Computed values

Task: estimate the SevenNet-0 (machine-learned potential) result for Mg3GeTe4 (I-42m).
Answer: formation energy -0.64 eV per atom

Task: estimate the r2SCAN+D3(BJ) result for rhombohedral Bi2Se3 (R-3m) ([11-20] axis strained uniaxially by +1.2%).
Answer: lowest optical phonon at the zone centre (negative if imaginary) 39.64 cm⁻¹

Task: estimate the HSEsol result for Nb3Mo2 intermetallic (Fmmm).
Answer: volume 16.4 Å³ per atom

Q: What does DFT-r2SCAN give for AgNiAu3Sn intermetallic (R3m)?
A: The volume is 18.1 Å³ per atom.

Task: estimate the DFT-HSE06 result for GaInCdSe2Te2 (C2) (under 3 GPa).
Answer: calculated band gap 1.89 eV

Task: estimate the MACE-MPA-0+D3(BJ) (machine-learned potential) result for platinum sulfide (PtS2) (R-3m) (-3.6% biaxial strain in (0001), no Poisson relaxation).
Answer: energy relative to the unstrained cell 45.45 meV/atom and mean in-plane stress, positive in tension -12.07 GPa

Task: estimate the DFT-r2SCAN result for Ruddlesden–Popper Ti3Sr4O10 (-0.8% isotropic strain within the (110) plane).
Answer: energy relative to the unstrained cell 1.728 meV/atom and mean in-plane stress, positive in tension -2.785 GPa

Q: What does PET-MAD-S 1.6 (machine-learned potential) give for Cd2Zr2Zn intermetallic (I4/mmm) (remark: without LO-TO splitting)?
A: The highest zone-center phonon frequency is 187 cm⁻¹.

Task: estimate the DFT (LDA) result for BaGa2O4 (C2).
Answer: volume 15.1 Å³ per atom

Task: estimate the PBEsol+U result for MgCu2SiSe2Te2 (Fmm2).
Answer: volume 24.4 Å³ per atom

Task: estimate the SevenNet-0 (machine-learned potential) result for Sn5S2Te3 (Cm).
Answer: volume 30.4 Å³ per atom

Task: estimate the DFT-PBEsol result for barium nickel oxide (BaNiO3) (P63mc) ([11-20] axis strained uniaxially by +1.5%).
Answer: calculated smallest direct gap 1.184 eV

Q: What does TM give for In2Si2O7 (C2/m)?
A: The calculated smallest direct gap is 2.925 eV.

Task: estimate the PET-MAD-S 1.6 (machine-learned potential) result for KCsSeS (P3m1).
Answer: lowest optical phonon at the zone centre (negative if imaginary) 69.80 cm⁻¹, mean lattice thermal conductivity at 300 K 0.906 W/(m K), lattice thermal conductivity across the c axis at 300 K 0.961 W/(m K), lattice thermal conductivity along the c axis at 300 K 0.796 W/(m K) and mean lattice thermal conductivity at 300 K with a single isotope of each element 0.910 W/(m K)

Task: estimate the DFT-HSE06 result for Sn2C9Si (P3m1).
Answer: calculated band gap 0.00 eV

Q: What does DFT-PBEsol give for BeMgSbH (P3m1)?
A: The lowest optical phonon at the zone centre (negative if imaginary) is 107.9 cm⁻¹.